Simulation summary

| compound | system | method | remark | standard Gibbs energy change at 25 °C [kJ/mol] |
|---|---|---|---|---|
| aqueous conversion of [Al(HSO3)(OH)(H2O)4]⁺ (octahedral, singlet, ligand bound by 1 O, protonated at O) to [Al(SO3)(H2O)4]⁺ (octahedral, singlet, ligand bound by 2 O) | balanced by liquid water; ligand, in any protonation state: sulfite | LC-ωPBE-D3(BJ)/SMD//B3LYP-D4 with no outer waters | not checked against measurements | 2.5 |
| aqueous conversion of [WO2(O2)(OH)]⁻ (roughly trigonal bipyramidal, singlet, ligand bound by 2 O) to [WO(O2)(OH)3]⁻ (pentagonal pyramidal, singlet, ligand bound by 2 O) | balanced by liquid water; ligand, in any protonation state: peroxide | PBE0-D3(BJ)/SMD//B3LYP-D4 with no outer waters | not checked against measurements | 31.0 |
| aqueous conversion of [MoOF(OH)2(H2O)2] (distorted octahedral, doublet) to [MoOF(OH)2(H2O)] (trigonal bipyramidal, doublet) | any H2O consumed or released counted as liquid water | r²SCAN-D4/SMD//B3LYP-D4 with no outer waters | not checked against measurements | 10.3 |
| reaction [MoO$_{2}$Cl(OH)(H$_{2}$O)$_{2}$] (distorted octahedral, S = 0) → [MoO$_{2}$Cl(OH)(H$_{2}$O)] (trigonal bipyramidal, S = 0) in water | any H2O consumed or released counted as liquid water | PBE0-D3(BJ)/SMD//B3LYP-D4 with no outer waters | not checked against measurements | 4.7 |